| Compound | Case | Method | Remark | Result |
|---|---|---|---|---|
| CF$_3$C(O)$_2$CHC(CF$_3$)O/Rh(100) | - | RPBE//rev-vdW-DF2 | the same calculation in rev-vdW-DF2 missed its lab check | energy of formation from H$_2$O(g), CH$_4$(g), HF(g) and H$_2$(g) 12.64 eV |
| RuH(PF$_3$)$_2$ adsorbed on the Al/Ru-terminated RuAl(110) surface | - | rev-vdW-DF2 | this method missed its lab check; some starts fell apart, so it may be short-lived | energy of formation from Ru(s), HF(g), PH$_3$(g) and H$_2$(g) -4.94 eV |
| CH3NH adsorbed on Al-terminated Ni2Al3(10-11) | - | RPBE//rev-vdW-DF2 | the same calculation in rev-vdW-DF2 missed its lab check | formation energy referenced to gas-phase CH$_4$, NH$_3$ and H$_2$ -0.09 eV |
| interstitial H in non-crystalline In-Ti oxide of metal ratio In:Ti = 5:1 | mean over sites, Fermi level at the conduction band minimum, against ½H2 | HSE06 (relaxed in HSE06) | a learned potential made the glass; not checked against measurements; single trapped electrons weren't searched, and may be lower in hybrids; some of its traps are shallow in r2SCAN, and may ionise in a larger cell | E^f (q = -1) 0.39 eV |
| SiH$_2$CH$_3$ on Si-terminated CoSi$_2$(111) with 6.3 preadsorbed CH$_2$CHCH$_2$ per nm² | 1.12 nm² cell | RPBE//rev-vdW-DF2 | the same calculation in rev-vdW-DF2 missed its lab check on clean surfaces; the surface itself rearranges; the layer rearranges into a higher form than its reference, and a lower one may exist; the search may have missed a lower arrangement of the layer | formation energy referenced to gas-phase CH$_4$, SiH$_4$ and H$_2$ 1.54 eV; change in adsorption energy relative to the clean surface (positive = weaker binding) 1.53 eV |
| V_C near the interface of SiO$_2$ on the 4H polytype of SiC, (11-20) face | 0.7 Å into the 4H-SiC from interface 1, at a site bonded to 4 Si, Fermi level at the VBM of 4H-SiC, against graphite | r2SCAN | one site in one model; includes a wider rearrangement of the stack; not checked against measurements | defect formation energy E$_f$ for q = +1 1.38 eV; defect formation energy E$_f$ for q = -1 4.62 eV; defect formation energy E$_f$ for q = -2 7.20 eV |
| CH* on Si-terminated RhSi(011) (MnP prototype, b < a < c) at a preadsorbed Si coverage of 12.6 nm⁻² | 1.58 nm² cell | rev-vdW-DF2 | this method missed its lab check on clean surfaces; the search may have missed a lower arrangement of the layer | formation energy ΔE$_f$ with respect to gaseous CH$_4$ and H$_2$ 0.12 eV; change in adsorption energy relative to the clean surface (positive = weaker binding) -1.85 eV |
| H_i close to the Si(001)–HfO$_2$ boundary | 0.5 Å into the Si from interface 2, the lower (001) face of Si against HfO2, bonded to 1 O at charge +1, bonded to 2 Hf at charge -1, Fermi level at the VBM of Si, against H2 molecules | HSE06 | one site in one model; its depth differs with its charge; not checked against measurements | defect formation energy E$_f$ for q = +1 -0.68 eV; defect formation energy E$_f$ for q = -1 1.09 eV |
| Al(CH$_3$)$_2$ adsorbed on the CO-precovered (6.6 nm⁻²), Al/Co-terminated CoAl(110) surface | 0.91 nm² cell | rev-vdW-DF2 | this method missed its lab check on clean surfaces | formation energy, ΔE$_{form}$, using solid Al, CH$_4$ gas and H$_2$ gas as references -0.20 eV |
| AlH$_3$Br adsorbed on Al-terminated D023-ZrAl$_3$(110) | - | RPBE//rev-vdW-DF2 | the same calculation in rev-vdW-DF2 missed its lab check; some starts fell apart, so it may be short-lived | formation energy, ΔE$_{form}$, using solid Al, HBr gas and H$_2$ gas as references -1.78 eV |
| Mo/N-terminated β-Mo$_2$N(001) with adsorbed Mo(NH$_3$)(PF$_3$)$_3$ | - | r²SCAN+rVV10//rev-vdW-DF2 | the same calculation in rev-vdW-DF2 missed its lab check; some starts fell apart, so it may be short-lived | formation energy with Mo(s), HF(g), PH$_3$(g), NH$_3$(g) and H$_2$(g) as reference species -9.12 eV |
| SiH2 adsorbed on Si-terminated Mo3Si(110) precovered with 5.9 O per nm² | 1.35 nm² cell | r²SCAN+rVV10//rev-vdW-DF2 | the same calculation in rev-vdW-DF2 missed its lab check on clean surfaces; the layer rearranges into a higher form than its reference, and a lower one may exist | formation energy ΔE$_f$ with respect to gaseous SiH$_4$ and H$_2$ -0.99 eV; change in adsorption energy relative to the clean surface (positive = weaker binding) 0.05 eV |
| Ga on As's site near the interface of Al2O3 on In0.5Ga0.5As(110) | 0.7 Å into the In0.5Ga0.5As from interface 1, the upper (110) face of In0.5Ga0.5As against Al2O3, at a site bonded to 1 Al + 2 Ga + 1 In, Fermi level at the VBM of In0.5Ga0.5As, against α-Ga and grey As | HISS | one site in one model; a hybrid's energy for a metal is a doubtful reference; not checked against measurements | defect formation energy E$_f$ for q = +2 -0.05 eV; defect formation energy E$_f$ for q = 0 0.13 eV |
| V_N defect in the interface region of Al$_2$O$_3$ on Al$_{0.25}$Ga$_{0.75}$N(0001) | 3.5 Å into the Al0.25Ga0.75N from interface 2, the N face, (000-1), of Al0.25Ga0.75N against Al2O3, at a site bonded to 4 Ga, Fermi level at the VBM of Al0.25Ga0.75N, against N2 molecules | HSE06 | one site in one model; not checked against measurements | defect formation energy E$_f$ for q = +2 -0.30 eV; defect formation energy E$_f$ for q = +1 0.61 eV; defect formation energy E$_f$ for q = 0 3.96 eV; defect formation energy E$_f$ for q = -1 7.28 eV |
| additional H atom adsorbed on the Al-terminated (110) surface of Al$_3$Ta carrying 17.2 preadsorbed H per nm² | 1.4 nm² cell | rev-vdW-DF2 | this method missed its lab check on clean surfaces; the surface itself rearranges; the search may have missed a lower arrangement of the layer; may include a further rebuilding of the surface | E$_{form}$ (ref. H$_2$(g)) -0.20 eV; change in adsorption energy relative to the clean surface (positive = weaker binding) -0.26 eV |
| vacant oxygen site near the boundary between amorphous Al$_2$O$_3$ and the (-201) face of β-phase Ga$_2$O$_3$ | 1.1 Å into the β-Ga2O3 from interface 1, at a site bonded to 3 Ga, Fermi level at the VBM of β-Ga2O3, against O2 molecules | HSE06 | one site in one model; not checked against measurements | defect formation energy E$_f$ for q = +1 2.20 eV; defect formation energy E$_f$ for q = 0 4.19 eV |
| CHCHC adsorbed on Ni-terminated δ-Ni2Si(100) (axes b < a < c) precovered with 15.3 Si per nm² | 1.05 nm² cell | RPBE//rev-vdW-DF2 | the same calculation in rev-vdW-DF2 missed its lab check on clean surfaces | formation energy ΔE$_f$ with respect to gaseous CH$_4$ and H$_2$ 4.55 eV; change in adsorption energy relative to the clean surface (positive = weaker binding) -0.11 eV |
| atomic O adsorbed on Ru(0001) precovered with 4.9 C2H5 per nm² | 1.02 nm² cell | RPBE//rev-vdW-DF2 | the same calculation in rev-vdW-DF2 missed its lab check on clean surfaces; the layer has a lower arrangement that the search missed; the search may have missed a lower arrangement of the layer | formation energy ΔE$_f$ with respect to gaseous H$_2$O and H$_2$ -0.12 eV; change in adsorption energy relative to the clean surface (positive = weaker binding) 0.06 eV |
| N* on Mo(110) with 2.7 pre-adsorbed CH$_2$CHCH$_2$* per nm² | 1.12 nm² cell | optB88-vdW//rev-vdW-DF2 | the same calculation in rev-vdW-DF2 missed its lab check on clean surfaces | formation energy ΔE$_f$ with respect to gaseous NH$_3$ and H$_2$ -1.05 eV; change in adsorption energy relative to the clean surface (positive = weaker binding) -0.04 eV |
| N on Si's site near the interface of SiO2 on Si(001) | 1.4 Å into the Si from interface 2, at a site bonded to 4 Si, Fermi level at the VBM of Si, against N2 molecules and Si | HSE06 | one site in one model; not checked against measurements | defect formation energy E$_f$ for q = +1 0.58 eV; defect formation energy E$_f$ for q = 0 0.75 eV; defect formation energy E$_f$ for q = -1 1.68 eV |
| H* on Cl-precovered, Al/Ir-terminated IrAl(110) (8.8 Cl/nm²) | 1.02 nm² cell | rev-vdW-DF2 | this method missed its lab check on clean surfaces; the surface itself rearranges | E$_{form}$ (ref. H$_2$(g)) -0.15 eV; change in adsorption energy relative to the clean surface (positive = weaker binding) 0.48 eV |
| substitutional F at the O site in a-InGaZnO with In:Ga:Zn = 2:1:2 | at an O site originally bonded to Ga at 1.78 Å, Ga at 1.91 Å, In at 2.15 Å, Fermi level at the conduction band minimum, against ½F2 and ½O2 | HSE06 | a learned potential made the glass; not checked against measurements; one site in one model | E^f (q = +1) -1.31 eV |
| oxygen interstitial (O_i) in the vicinity of the interface between HfO$_2$/SiO$_2$ and Si$_{0.75}$Ge$_{0.25}$(001) coherently strained to silicon | 0.9 Å into the amorphous SiO2 from interface 1, the upper (001) face of Si0.75Ge0.25 against SiO2, bonded to 2 Si at charge 0, bonded to 2 Si at charge -2, Fermi level at the VBM of Si0.75Ge0.25, against O2 molecules | HISS | one site in one model; its rebonding leaves an atom further out short of a bond; the defect moves or rebonds away from this site; not converged with the cell's size; not checked against measurements | defect formation energy E$_f$ for q = -1 -0.54 eV |
| cyclo[CH$_2$CH$_2$CHCHCH$_2$CHCHCH] adsorbate on the Al/Cu-terminated (101) surface of the θ phase of CuAl$_2$ | - | optB88-vdW//rev-vdW-DF2 | the same calculation in rev-vdW-DF2 missed its lab check | formation energy ΔE$_f$ with respect to gaseous CH$_4$ and H$_2$ 7.67 eV |